## 4H-SiC [P6_3mc, No. 186], complex of Ti substituting for Si and N substituting for C (Ti_Si–N_C), 4H polytype, charge 0, spin 1/2, on the hexagonal site of C and the quasi-cubic site of Si, about Cs symmetry, nucleus: Si with 4 C at 1.85 to 1.91 Å, 3.22 Å from the atom with the most spin, mean of 2 alike
r2SCAN on HSE06 geometries results
remark: the isotropic part lacks core polarization
A_iso(²⁹Si): -12.7 MHz
²⁹Si anisotropic HFCC A_aniso (A∥ = A_iso + 2A_aniso): -0.71 MHz